Computed values

* Pm-3n Nb3Au(100) on I-42d MgGeP2(001): r2SCAN+rVV10 minimum atom–atom distance between film and substrate 2.39 Å, interface dipole potential step ΔV -0.0284 eV
* HfB2(11-20)/SrMg2As2(10-11) interface: r2SCAN+rVV10 minimum atom–atom distance between film and substrate 2.21 Å, interface dipole potential step ΔV 1.66 eV